First-principles data

Experiment gives unstrained V2O3 (R-3c) a density of 4.843 g/cm³ (295.2 K). Experiment gives unstrained V2O3 (karelianite, R-3c) a = 4.954, c = 14.008 Å. When corundum-type V2O3 in R-3c (+3% uniaxial strain along [11-20]) is calculated with r2SCAN, the c is 13.88 angstrom, the theoretical density is 4.926 g/cm^3, the avg. NN distance rNN is 1.958 angstrom, the min. O–1NN distance is 1.953 angstrom, the maximum first-shell O–neighbour separation r_max is 2.086 angstrom and the mean ε_trans is -1.231 %.
We ran HSE06 on MgCd4O5 in I4/m (-1% uniaxial strain along [100]) and found that its c is 4.652 angstrom, its theoretical density is 7.401 g/cm^3, its avg. NN distance rNN is 2.219 angstrom, its min. Mg–1NN distance is 2.141 angstrom, its maximum first-shell Mg–neighbour separation r_max is 2.326 angstrom and its mean ε_trans is 0.341 %.
When tetragonal WAu4 in I4/m (-2% strain applied along the [100] axis) is calculated with r2SCAN, the c is 4.211 angstrom, the theoretical density is 18.96 g/cm^3, the avg. NN distance rNN is 2.809 angstrom, the min. W–1NN distance is 2.814 angstrom, the maximum first-shell W–neighbour separation r_max is 2.916 angstrom and the mean ε_trans is 0.955 %.
In the lab, unstrained NpNi2Si2 (ThCr2Si2 type, I4/mmm) shows a = 3.935, c = 9.466 Å. We ran PBEsol on tetragonal NpNi2Si2 in I4/mmm (biaxially strained by +1.5% in the (110) plane) (remark: doubtful) and found that its c is 9.762 angstrom, its theoretical density is 9.336 g/cm^3 and its min. Si–1NN distance is 2.295 angstrom.